r2SCAN run on alpha-quartz SiO₂, C incorporated on the Si sublattice complexed with F incorporated on the O sublattice, q = +1 (remark: such values missed their lab check) finished: O 1s BE(defective) − BE(pristine), initial state only, single atom, higher-valued of 2 kinds of site at 3.2 Å from the defect centre = 1.05 eV, initial-state chemical shift of the silicon 2p binding energy for one atom 3.2 Å from the centre of the defect, referenced to the perfect lattice = 1.50 eV, initial-state chemical shift of the silicon 2p binding energy for one atom 3.3 Å from the centre of the defect, referenced to the perfect lattice = 1.54 eV, initial-state chemical shift of the oxygen 1s binding energy for one atom 3.5 Å from the centre of the defect, referenced to the perfect lattice = 0.80 eV, initial-state chemical shift of the oxygen 1s binding energy for one atom 3.6 Å from the centre of the defect, referenced to the perfect lattice = 1.11 eV, initial-state chemical shift of the oxygen 1s binding energy for one atom 3.8 Å from the centre of the defect, referenced to the perfect lattice = 0.73 eV